| crystal | case | functional | remark | result |
|---|---|---|---|---|
| amorphous WO3 with 4.1 OH per nm² (a model of tungsten's native oxide), carrying the product of O-H* + Ru(dmbd)(CO)3 → O-Ru(CO)3(dmbd·H)* | reaction Ru(CO)3(dmbd·H)* + H2 → RuH(CO)3(dmbd·H)* + H* (with that H on an atom that held the fragment), surface cell area 1.46 nm² | r2SCAN+rVV10 | not checked against measurements; an unconfirmed saddle; one patch of a glass that a learned potential made | ΔE‡ (from the adsorbed state) 1.18 eV; E_TS − E(separated reactants) 1.08 eV |
| amorphous Al2O3 with 7.2 OH per nm², carrying the product of O-H* + MoCp2H2 → O-MoH2(C5H5)* + CpH | H2 adsorbed, 1.11 nm² cell | rev-vdW-DF2//r2SCAN+rVV10 | not checked against measurements; one patch of a glass that a learned potential made; the slab has a lower form | E_ads of the molecule (negative = bound) -0.10 eV |
| bare cubic TaN(100), distorted | reaction MoO2Cl2 → MoO2Cl* + Cl* at a full inhibitor layer of pyridine (bound by pyridine → C5H4N* + ½ H2; 5.2 per nm²), surface cell area 1.54 nm² | optB88-vdW//r2SCAN+rVV10 | not checked against measurements; the ideal slab's distortion is peculiar to this cell; the reference layer relaxed to a lower form | E_TS − E(separated reactants) 1.66 eV; ΔE_TS, inhibited minus uninhibited surface, each at its best site 6.73 eV; E(adsorbed products) − E(separated reactants) 0.35 eV |
| a-HfO2 (6.7 OH/nm²) | reaction O-H* + MoCl5 → O-MoCl4* + HCl at a full inhibitor layer of bis(dimethylamino)dimethylsilane (bound by SiMe2(NMe2)2 + H* → SiC4H12N* + C2H7N; 1.7 per nm²), less one molecule per cell,, surface cell area 1.19 nm² | rev-vdW-DF2//r2SCAN+rVV10 | not checked against measurements; an unconfirmed saddle; one patch of a glass that a learned potential made | E_TS − E(separated reactants) -1.18 eV; ΔE_TS, inhibited minus uninhibited surface, each at its best site 0.46 eV |
| amorphous SiO2 with 4.1 OH per nm² | dicarbonyl(methylcyclopentadienyl)(nitrosyl)molybdenum adsorbed on a full inhibitor layer of acetic acid (bound by AcOH + OH* → C2H3O2* + H2O; 3.4 per nm²), less one molecule per cell,, 1.45 nm² cell, gas at 10 Pa | transition-state theory on rev-vdW-DF2//r2SCAN+rVV10 | not checked against measurements; one patch of a glass that a learned potential made; the slab has a lower form; with estimated vibrations | log10 θ_eq of the intact molecule at 250 °C, neglecting reactions -8.8 |
| bare Ru(0001) | HfCl4 adsorbed on a full inhibitor layer of 1-hexene (bound by BuCHCH2 → C6H11* + ½ H2; 4.4 per nm²), 1.57 nm² cell | r2SCAN+rVV10 | not checked against measurements | E_ads of the molecule (negative = bound) -0.51 eV |
| clean (100)-oriented TiN surface | RuO4 adsorbed on a full inhibitor layer of butanoic acid (bound by nPrCOOH → C4H7O2* + ½ H2; 5.6 per nm²), less one molecule per cell,, surface cell area 1.78 nm² | transition-state theory on rev-vdW-DF2//r2SCAN+rVV10 | not checked against measurements; with estimated vibrations | Arrhenius E_des for intact molecular desorption at 250 °C 4.10 eV; log10 of the rate constant for non-dissociative desorption in s⁻¹ at 150 °C -31.1; log10 of the rate constant for non-dissociative desorption in s⁻¹ at 250 °C -21.8; log10 of the rate constant for non-dissociative desorption in s⁻¹ at 350 °C -15.4 |
| clean Cu(111) | reaction Ru(EtCp)2 → C14H17Ru* + H* (by C-H scission; Ru(EtCp)2 = bis(ethylcyclopentadienyl)ruthenium) at a full inhibitor layer of butylsilane (bound by SiH3(nBu) → SiC4H11* + ½ H2; 6.1 per nm²), less one molecule per cell,, 1.48 nm² supercell, gas pressure 10 Pa | transition-state theory on optB88-vdW//r2SCAN+rVV10 | not checked against measurements; an unconfirmed saddle; with estimated vibrations | E_a(from adsorbed state, 250 °C) in the Arrhenius rate law 2.85 eV; log10 of the first-order rate constant for reaction of the adsorbed species, in s⁻¹, at 250 °C -13.5; log10 of the reactive uptake coefficient at 250 °C -22.1 |
| hydroxylated rutile SnO2(110), with 4.7 terminal OH and 4.7 bridging OH per nm² | reaction O-H* + MoOCl4 → O-MoOCl3* + HCl, 1.29 nm² supercell, gas pressure 10 Pa | transition-state theory on r2SCAN+rVV10 | not checked against measurements; a lower, reacted state exists; other bonds change too; sensitive to the slab's thickness | E_a,des of the gaseous product at 250 °C (Arrhenius) 0.39 eV; log10 A (s⁻¹) for desorption of the gaseous product at 250 °C 14.6; log10 k in s⁻¹ for the product desorption step at 250 °C 10.8 |
| clean W(110) | H2 adsorbed on a full inhibitor layer of (dimethylamino)trimethylsilane (bound by SiMe3(NMe2) → SiC5H14N* + ½ H2; 2.0 per nm²), 1.48 nm² supercell, gas pressure 10 Pa | transition-state theory on rev-vdW-DF2//r2SCAN+rVV10 | r2SCAN+rVV10 missed its lab check on layers' densities and losses | log10 θ_eq of the intact molecule at 250 °C, neglecting reactions -6.8 |
| hydroxylated m-ZrO2(-111) slab carrying 4.5 bridging OH per nm² | reaction O-H* + MoCl5 → O-MoCl4* + HCl at a full inhibitor layer of ethanol (bound by EtOH + OH* → C2H5O* + H2O; 4.5 per nm²), less one molecule per cell,, surface cell area 1.33 nm² | HSE06-D3(BJ)//r2SCAN+rVV10 | not checked against measurements | E_TS − E(separated reactants) -2.05 eV; ΔE‡ (from the adsorbed state) 0.02 eV; ΔE_TS, inhibited minus uninhibited surface, each at its best site 0.40 eV; E(adsorbed products) − E(separated reactants) -2.82 eV; E(separated products) − E(separated reactants) -2.39 eV |
| (0001) surface of wurtzite CoO bearing 5.7 bridging OH groups per square nanometre, representing cobalt native oxide | bis(acetylacetonato)dicarbonylruthenium adsorbed, surface cell area 1.40 nm² | optB88-vdW//r2SCAN+rVV10 | not checked against measurements; a lower, reacted state exists; this method nearly closes the oxide's gap | E_ads of the molecule (negative = bound) -1.11 eV |